Calculations on ordered W0.5Mo0.5Te2 (P-6m2) with r2SCAN+D3(BJ)-ATM yield a lowest ω_opt(Γ) (< 0 if imaginary) of 21.65 cm-1.